With PBEsol, we obtain for sodium hydrosulfide (P21/m) a mean distance between the sodium site and the 10 closest atoms of 2.863 Å.
Calculations on CsNaGe2Br6 (Pm) with r2SCAN yield a mean distance between the sodium site and the 10 closest atoms of 3.634 Å.